Cu2HgSnTe2S2 (C2), (100) surface, ending in half a plane of Cu over Te by r2SCAN+rVV10 → mean in-plane tensile surface stress 0.1 N/m
Ru2HfSi (Fm-3m, No. 225), silicon vacancy, at the allowed chemical potentials that minimize its formation energy by r2SCAN with HSE06 band edges (remark: further charges may be stable) → midgap formation energy 0.65 eV
carbon (Fd-3m, No. 227), silver at a substitutional site by HSE06 → PL band width W(300 K) for hole capture by the -1 state 0.28 eV
(0001) delafossite EuCuO2 surface, terminated by a half-occupied layer of Cu over O by r2SCAN → mean in-plane tensile surface stress 1.9 N/m
(102) SrZnAsF surface (P4/nmm, No. 129), terminated by ZnF over As, from the bulk band edges by r2SCAN → electron affinity 2.65 eV
rock-salt barium monoselenide (Fm-3m, No. 225), potassium substitutional on barium by r2SCAN+rVV10 with HSE06 band edges (remark: further charges may be stable) → ZPL energy for electron capture by the 0 charge state 2.45 eV, lattice relaxation energy for electron capture by the 0 charge state 0.33 eV, mean phonon energy Eph for capture of an electron by the 0 charge state 16 meV, lower limit of the Huang-Rhys parameter for electron capture at q = 0 20.8, classical CC-diagram barrier to nonradiative electron trapping by a defect of charge 0 3.43 eV, luminescence peak if a centre of charge 0 captures an electron radiatively 2.12 eV
Sr3In2P4 (Pnnm, No. 58), indium antisite on the phosphorus site, 4g (0.25, 0.83, 0), in the defect's most favourable growth limit by r2SCAN+rVV10 with HSE06 band edges → midgap formation energy 1.87 eV
hafnium(IV) silicate (I41/amd, No. 141), silicon–silicon complex (Si_{Hf}–Si_{Hf}) by HSE06 (remark: some electrons of Si_Hf–Si_Hf(-4) may be the host's own; Si_Hf–Si_Hf(-4) may not be converged) → metastable transition level ε(-3/-4) measured from the VBM 6.10 eV, metastable transition level ε(-3/-4) measured down from the CBM 1.14 eV
K2Ag4S3 (C2/m, No. 12), cadmium substitutional on silver, Wyckoff position 4i (0.09, 0, 0.01), at the chemical potential limit that most favours the defect by r2SCAN with HSE06 band edges → charge-state +1 formation energy (EF at the VB maximum) 0.14 eV, charge-state 0 formation energy (EF at the VB maximum) 0.99 eV
(001) BaPtGa2 surface (Cmcm, No. 63), terminated by Ga over BaPt by r2SCAN → mean in-plane tensile surface stress -0.2 N/m
(101) BaSr2AlO4F surface (I4/mcm, No. 140), terminated by a half-occupied layer of O2F over Sr, O, BaAl, O, Sr, O2F and Sr, from the bulk band edges by HSE06 → electron affinity -0.16 eV
CsBa2Ta3O10 (P4/mmm), N on O's site, site 2e at 0 0.5 0.5 by r2SCAN with HSE06 band edges (remark: further charges may be stable) → transition level ε(0/-1) measured from the VBM 1.49 eV, transition level ε(0/-1) measured down from the CBM 1.89 eV